{"formula": "Al6P4SbAs", "sg": "Cm", "xc": "PBEsol", "energy relative to the composition-weighted average of Al3P2As and Al3P2Sb in their Imm2 forms [meV/atom]": 5.296}